{"compound": "BaZrN₂", "space_group": "No. 129", "system": "interstitial nitrogen", "method": "r2SCAN with HSE06 band edges", "remark": "further charges may be stable", "number of singly occupied orbitals in the +3 charge state": 0.00}